HfFe3P2 [C2/m] was studied in r²SCAN, where its ω_p equals 1.65 eV, its RMS Fermi velocity equals 1.86 ×10⁵ m/s, its figure of merit ρ_0λ equals 37.0 ×10⁻¹⁶ Ω m², its smallest principal plasma frequency equals 1.26 eV, its highest plasma frequency ω_p in any direction equals 1.98 eV and its ρ_0λ along the best axis equals 26.8 ×10⁻¹⁶ Ω m².
monoclinic Sc4Pd5Pt intermetallic [C2/m] was studied in r²SCAN, where its ω_p equals 3.80 eV, its RMS Fermi velocity equals 4.35 ×10⁵ m/s, its figure of merit ρ_0λ equals 16.1 ×10⁻¹⁶ Ω m², its smallest principal plasma frequency equals 3.29 eV, its highest plasma frequency ω_p in any direction equals 4.08 eV and its ρ_0λ along the best axis equals 14.3 ×10⁻¹⁶ Ω m².
rhombohedral LuAu3Al7 intermetallic [R-3c] was studied in r²SCAN, where its ω_p equals 3.52 eV, its RMS Fermi velocity equals 6.80 ×10⁵ m/s, its figure of merit ρ_0λ equals 28.6 ×10⁻¹⁶ Ω m², its smallest principal plasma frequency equals 2.15 eV, its highest plasma frequency ω_p in any direction equals 4.03 eV and its ρ_0λ along the best axis equals 22.5 ×10⁻¹⁶ Ω m².
Within r²SCAN, tetragonal Ba8SrIn4N (barium strontium indium nitride) [I4/m] is found to have an ω_p of 1.39 eV, an RMS Fermi velocity of 2.15 ×10⁵ m/s, a figure of merit ρ_0λ of 64.4 ×10⁻¹⁶ Ω m², a smallest principal plasma frequency of 1.36 eV, a highest plasma frequency ω_p in any direction of 1.43 eV and a ρ_0λ along the best axis of 53.5 ×10⁻¹⁶ Ω m².
Within r²SCAN, rhombohedral MnTi3S6 (manganese titanium sulfide) [R-3] is found to have an ω_p of 2.29 eV, an RMS Fermi velocity of 2.86 ×10⁵ m/s, a figure of merit ρ_0λ of 28.3 ×10⁻¹⁶ Ω m², a smallest principal plasma frequency of 1.22 eV, a highest plasma frequency ω_p in any direction of 2.68 eV and a ρ_0λ along the best axis of 21.4 ×10⁻¹⁶ Ω m².
Within r²SCAN, rhombohedral Ca2Pt3Zn intermetallic [R-3m] is found to have an ω_p of 4.04 eV, an RMS Fermi velocity of 6.38 ×10⁵ m/s, a figure of merit ρ_0λ of 20.1 ×10⁻¹⁶ Ω m², a smallest principal plasma frequency of 3.67 eV, a highest plasma frequency ω_p in any direction of 4.70 eV and a ρ_0λ along the best axis of 16.3 ×10⁻¹⁶ Ω m².
monoclinic PdV2Te6 (palladium vanadium telluride) [C2/m] was studied in r2SCAN+rVV10, where its ω_p equals 1.95 eV, its RMS Fermi velocity equals 2.47 ×10⁵ m/s, its figure of merit ρ_0λ equals 36.0 ×10⁻¹⁶ Ω m², its smallest principal plasma frequency equals 1.61 eV, its highest plasma frequency ω_p in any direction equals 2.41 eV and its ρ_0λ along the best axis equals 23.2 ×10⁻¹⁶ Ω m².
Ta2Ni9Ga [P4/mmm] was studied in r²SCAN, where its ω_p equals 2.03 eV, its RMS Fermi velocity equals 1.82 ×10⁵ m/s, its figure of merit ρ_0λ equals 24.4 ×10⁻¹⁶ Ω m², its smallest principal plasma frequency equals 1.36 eV, its highest plasma frequency ω_p in any direction equals 2.30 eV and its ρ_0λ along the best axis equals 19.2 ×10⁻¹⁶ Ω m².